Simulation summary

When the aqueous cleavage of the Si-O bond of Si(OH)-O at a bridgehead of the cage Si(OSiH2O)3SiH (a cluster model of SiO2) by HF (explicit solvation by 3 further H2O, 1 mol dm⁻³ etchant, by an associative mechanism) is calculated with PBE0-D3(BJ)/SMD//B3LYP-D4 (remark: this method missed its lab check), the Gibbs energy barrier at 25 °C (largest rise from the reactants or any minimum reached first) is 61.9 kJ/mol and the log10 of the Eyring rate per bond in s⁻¹ (25 °C, 1 mol/L of etchant) is 2.0. When a Si dangling bond (backed by three Si, a centre of the Pb family) near the interface of Si(001)/Si2N2O interface (z = 0.9 Å into Si, with z = 0 at interface 1) is calculated with r²SCAN (remark: one site in one model; the same calculation in HSE06 failed its lab check), the effective correlation energy U (charge 0) is 0.95 eV.